DFT results

When Ni2Ge [Pnma] (+4.5% shear strain between [010] and [001]) is calculated with DFT-r2SCAN, the theoretical energy band gap is 0.00 eV.
We ran WC on Rh2CdGe3 [Fmm2] and found that its theoretical energy band gap is 0.00 eV.